DFT (r2SCAN) run on rhombohedral Ta2ZnC (R-3m), on the lattice of Mo2ZnC finished: DOS near EF (about ±0.2 eV) = 0.220 states/eV per atom, average electron speed at the Fermi level = 4.306 10⁵ m/s, isotropic shear modulus μ (Hill approximation) = 120.4 GPa, E_VRH = 313.1 GPa, single-crystal elastic constant C11 = 462.4 GPa, single-crystal elastic constant C12 = 192.2 GPa
r2SCAN+D3(BJ) run on triclinic C16H15 (P-1), at 0.5 GPa (remark: without LO-TO splitting) finished: ω_max(Γ) = 3184 cm^-1
PBEsol+DMFT run on orthorhombic Fe2CoAl2Ga2 (Fmmm), -4.5% biaxial strain in the (001) plane finished: highest long-lived on-site d-electron moment in the paramagnetic (PM) phase = 0.227 μB, maximum equal-time d-shell moment = 1.637 μB, quasiparticle mass enhancement 1/Z = 1.356
DFT-PBEsol run on tetragonal Ni7GaAs2 (I4/mmm), +2% biaxial strain in the (001) plane, other dimensions held finished: DOS near EF (about ±0.2 eV) = 0.520 states/eV per atom, elastic strain energy = 10.89 meV per atom, average in-plane stress (tensile positive) = 6.953 GPa
mBEEF run on tetragonal Zr5FeZn4 (P4/mmm) finished: total magnetic moment per atom = 0.0 μB/atom
MACE-MPA-0 (machine-learned potential) run on Ti3MnPt12 (Im-3m) finished: atomic volume = 15 Å³ per atom
DFT-PBEsol run on tetragonal Co3PtNi2 (I4_1/amd), -1.2% biaxial strain in the (001) plane finished: a = 3.542 angstrom, length of lattice vector c = 21.31 angstrom, ρ = 12.15 g/cc, average nearest-neighbor distance ⟨dNN⟩ = 2.459 angstrom, shortest Pt–X distance (X in the first shell) = 2.505 angstrom, longest Pt–X distance (X = first-shell neighbor) = 2.546 angstrom
PET-OMat-S (machine-learned potential) run on cubic ScPtCuSn (F-43m) finished: lowest q = 0 optical phonon frequency ν_opt (minus sign if imaginary) = 72.40 cm^-1
DFT-PBEsol run on monoclinic TlRbLi2TeSe (Pm), -1.5% biaxial strain in the (001) plane finished: atomic volume = 27 Å³ per atom
MACE-MPA-0 (machine-learned potential) run on tetragonal Ti3VRu4 (P4/mmm) finished: lowest q = 0 optical phonon frequency ν_opt (minus sign if imaginary) = 83.95 cm^-1
DFT (r2SCAN) run on orthorhombic Ba2MgBi2 (Cmc2_1) finished: ΔHf = -1.0 eV atom⁻¹
DFT (r2SCAN) run on orthorhombic MgZn5S6 (C222), -2% uniaxial strain along [001] finished: mh* (harmonic average over directions) = 0.506 mₑ, median photon energy of the optical transitions = 6.921 eV, elastic strain energy = 1.466 meV per atom, σ_uniaxial (tensile > 0) = -1.087 GPa